First-principles data

According to BEEF-vdW on rev-vdW-DF2 geometries, an ordered monolayer of the carboxylic acid C12H24O2 (R-COOH → RCOO* + ½ H2, R = undecyl) on unmodified nickel (111) (Γ = 3.85 molecules nm⁻², 1/cell) (remark: not checked against measurements; uncertain by about 0.2 μB) has a change in the ferromagnetic slab's spin moment on coating of 0.2 μB per molecule. At the DD-PBE0 on HSE06 geometries level, the (C_O + Mg_Ga) complex in monoclinic gallium oxide (charge +2, spin 1/2, on the O site with 3 Ga at a mean 1.91 Å and the Ga site with 6 O at a mean 2.00 Å, about C1 symmetry, nucleus: Ga with 4 O at 1.79 to 1.95 Å, 2.59 Å from the atom with the most spin) (remark: the isotropic part lacks core polarization) shows an isotropic ⁶⁹Ga hyperfine coupling a of 97.4 MHz and an axial ⁶⁹Ga hyperfine coupling b (A∥ = a + 2b) of 6.11 MHz.